crystal & space group & functional & result \\
\hline
LaRu$_2$Si$_2$N & I4/mmm, tetragonal & r²SCAN & ε$_2$^inter(0.5 eV) 26; ε$_2$^inter(0.75 eV) 41; ε$_2$^inter(1 eV) 22; ε$_2$^inter(1.25 eV) 21; ε$_2$^inter(1.5 eV) 14; ε$_2$^inter(2 eV) 12 \\
Y3Pt8Cu & R3m & r²SCAN & ε$_2$^inter(3 eV) 12; ε$_2$^inter(5 eV) 6.6 \\
LaRu2Ge2 & I4/mmm & r²SCAN & ε$_2$^inter(0.5 eV) 23; ε$_2$^inter(0.75 eV) 31; ε$_2$^inter(1 eV) 20; ε$_2$^inter(1.25 eV) 13; ε$_2$^inter(1.5 eV) 12; ε$_2$^inter(2 eV) 18 \\
Co$_3$FeS$_4$ & P$\bar{4}$3m, cubic & r²SCAN & ε$_2$^inter(0.5 eV) 3.4; ε$_2$^inter(0.75 eV) 4.9; ε$_2$^inter(1 eV) 8.9; ε$_2$^inter(1.25 eV) 5.1; ε$_2$^inter(1.5 eV) 9.6; ε$_2$^inter(2 eV) 12 \\
La$_3$Zn$_2$Al$_3$ & Cmcm, orthorhombic & r²SCAN & ε$_2$^inter(3 eV) 11; ε$_2$^inter(5 eV) 6.9 \\
ScGa & Cmmm, orthorhombic & r²SCAN & ε$_2$^inter(3 eV) 15; ε$_2$^inter(5 eV) 11 \\
TiRhSi & P$\bar{6}$2m, hexagonal & r²SCAN & ε$_2$^inter(0.5 eV) 50; ε$_2$^inter(0.75 eV) 35; ε$_2$^inter(1 eV) 28; ε$_2$^inter(1.25 eV) 31; ε$_2$^inter(1.5 eV) 30; ε$_2$^inter(2 eV) 23 \\
Ni$_2$CuAl & Cmmm, orthorhombic & r²SCAN & ε$_2$^inter(3 eV) 9.6; ε$_2$^inter(5 eV) 10 \\
MgAu$_3$Zn$_2$ & P4/mmm, tetragonal & r²SCAN & ε$_2$^inter(0.5 eV) 35; ε$_2$^inter(0.75 eV) 52; ε$_2$^inter(1 eV) 30; ε$_2$^inter(1.25 eV) 17; ε$_2$^inter(1.5 eV) 14; ε$_2$^inter(2 eV) 21 \\
Sc$_6$P$_2$N & P2$_1$/c, monoclinic & r²SCAN & ε$_2$^inter(3 eV) 7.3; ε$_2$^inter(5 eV) 8.5 \\
SrAg$_8$In$_3$ & R3m, rhombohedral & r²SCAN & ε$_2$^inter(0.5 eV) 132; ε$_2$^inter(0.75 eV) 62; ε$_2$^inter(1 eV) 31; ε$_2$^inter(1.25 eV) 27; ε$_2$^inter(1.5 eV) 26; ε$_2$^inter(2 eV) 16 \\
Y$_4$Pt$_2$Zn & R$\bar{3}$m, rhombohedral & r²SCAN & ε$_2$^inter(0.5 eV) 77; ε$_2$^inter(0.75 eV) 60; ε$_2$^inter(1 eV) 32; ε$_2$^inter(1.25 eV) 23; ε$_2$^inter(1.5 eV) 15; ε$_2$^inter(2 eV) 8.5 \\
BaAgAlSn$_2$ & I$\bar{4}$m2, tetragonal & r²SCAN & ε$_2$^inter(3 eV) 15; ε$_2$^inter(5 eV) 5.5 \\
Hf$_3$SnC$_2$ & P6$_3$/mmc, hexagonal & r²SCAN & ε$_2$^inter(0.5 eV) 27; ε$_2$^inter(0.75 eV) 27; ε$_2$^inter(1 eV) 22; ε$_2$^inter(1.25 eV) 21; ε$_2$^inter(1.5 eV) 23; ε$_2$^inter(2 eV) 19 \\
YbPtSb & F-43m & r²SCAN & ε$_2$^inter(0.5 eV) 28; ε$_2$^inter(0.75 eV) 14; ε$_2$^inter(1 eV) 9.2; ε$_2$^inter(1.25 eV) 5.1; ε$_2$^inter(1.5 eV) 3.1; ε$_2$^inter(2 eV) 4.3 \\
V$_5$Ru$_2$Ir & I4/mmm, tetragonal & r²SCAN & ε$_2$^inter(3 eV) 26; ε$_2$^inter(5 eV) 12 \\
ZnInSnS$_4$ & Imma, orthorhombic & r²SCAN & ε$_2$^inter(3 eV) 3.6; ε$_2$^inter(5 eV) 11 \\
SmMgIn & P-62m & r²SCAN & ε$_2$^inter(0.5 eV) 23; ε$_2$^inter(0.75 eV) 35; ε$_2$^inter(1 eV) 41; ε$_2$^inter(1.25 eV) 38; ε$_2$^inter(1.5 eV) 34; ε$_2$^inter(2 eV) 24 \\
TaV4B6 & Cmmm & r²SCAN & ε$_2$^inter(0.5 eV) 75; ε$_2$^inter(0.75 eV) 42; ε$_2$^inter(1 eV) 34; ε$_2$^inter(1.25 eV) 34; ε$_2$^inter(1.5 eV) 29; ε$_2$^inter(2 eV) 19 \\
ScAg2Au8 & C2/m & r²SCAN & ε$_2$^inter(0.5 eV) 78; ε$_2$^inter(0.75 eV) 72; ε$_2$^inter(1 eV) 52; ε$_2$^inter(1.25 eV) 39; ε$_2$^inter(1.5 eV) 32; ε$_2$^inter(2 eV) 15 \\
ordered Y$_3$PSe$_{0.5}$S$_{1.5}$ & C2/m, monoclinic & r²SCAN & ε$_2$^inter(0.5 eV) 84; ε$_2$^inter(0.75 eV) 19; ε$_2$^inter(1 eV) 7.2; ε$_2$^inter(1.25 eV) 3.4; ε$_2$^inter(1.5 eV) 2.0; ε$_2$^inter(2 eV) 1.1 \\
TaVNi & Imma, orthorhombic & r²SCAN & ε$_2$^inter(3 eV) 21; ε$_2$^inter(5 eV) 11 \\
Ca2HfTaP4 & P2/m & r²SCAN & ε$_2$^inter(3 eV) 6.8; ε$_2$^inter(5 eV) 10 \\
Sc$_3$Rh$_4$P$_4$ & Immm, orthorhombic & r²SCAN & ε$_2$^inter(3 eV) 16; ε$_2$^inter(5 eV) 8.7 \\
La$_3$Zn$_3$Si$_2$ & Cmcm, orthorhombic & r²SCAN & ε$_2$^inter(3 eV) 11; ε$_2$^inter(5 eV) 8.5 \\
Hf3TaAl8 & R3m & r²SCAN & ε$_2$^inter(3 eV) 18; ε$_2$^inter(5 eV) 11 \\
Hf$_2$TiRh & P4/mmm, tetragonal & r²SCAN & ε$_2$^inter(0.5 eV) 46; ε$_2$^inter(0.75 eV) 26; ε$_2$^inter(1 eV) 29; ε$_2$^inter(1.25 eV) 32; ε$_2$^inter(1.5 eV) 31; ε$_2$^inter(2 eV) 24 \\
Sr2PdPt3Ga4 & P-4m2 & r²SCAN & ε$_2$^inter(0.5 eV) 105; ε$_2$^inter(0.75 eV) 58; ε$_2$^inter(1 eV) 39; ε$_2$^inter(1.25 eV) 27; ε$_2$^inter(1.5 eV) 18; ε$_2$^inter(2 eV) 14 \\
Ta$_3$Nb$_2$Pt & P4/mmm, tetragonal & r²SCAN & ε$_2$^inter(3 eV) 14; ε$_2$^inter(5 eV) 16 \\
Hf3Sn & P63/mmc & r²SCAN & ε$_2$^inter(3 eV) 13; ε$_2$^inter(5 eV) 11 \\
La$_2$Ru$_2$Ge$_2$B & C2/m, monoclinic & r²SCAN & ε$_2$^inter(0.5 eV) 30; ε$_2$^inter(0.75 eV) 24; ε$_2$^inter(1 eV) 18; ε$_2$^inter(1.25 eV) 19; ε$_2$^inter(1.5 eV) 16; ε$_2$^inter(2 eV) 17 \\
ordered Hf$_{1.5}$Zr$_{0.5}$CSe & P3m1, trigonal & r²SCAN & ε$_2$^inter(3 eV) 7.5; ε$_2$^inter(5 eV) 9.2 \\